formula & symmetry & system & method & result \\
\hline
tetragonal Y2IrNi & P4/mmm & neutral antisite Ir on the Ni sublattice (Ir_Ni), 32-site supercell & r²SCAN & mean density of states in a window of roughly ±0.4 eV centred on E_F 0.515 states/eV per atom \\
RuCoCuAl & F-43m & Ag substituting for Ru, 1 in 8 & GGA-PBEsol & lattice constant a 5.800 angstrom; mean distance between the dopant and its 8 nearest neighbours 2.546 angstrom; volume change per atom 0.830 % \\